Calculated properties

| compound | symmetry | functional | shear modulus [GPa] | Young's modulus [GPa] | Poisson ratio | density [g/cm³] | hydrostatic bulk modulus [GPa] | universal anisotropy index |
|---|---|---|---|---|---|---|---|---|
| Y₆P₅S | C2/m | r2SCAN | 65.9 | 160 | 0.21 | 4.41 | 92.0 | 0.38 |
| C₄H₇ClN₂Na₂O₄S | Imma | r2SCAN+rVV10 | 12.1 | 31.6 | 0.31 | 1.85 | 24.7 | 2.7 |